Calculated properties

ZnPt3O7 [R-3, rhombohedral], element: Zn by r2SCAN -> electric field gradient V_zz at the Zn site 2.30 10²¹ V/m², Zn quadrupolar asymmetry parameter η_Q 0.00, magnitude of C_Q for ⁶⁷Zn 6.78 MHz, highest ⁶⁷Zn NQR transition frequency ν_NQR 2.03 MHz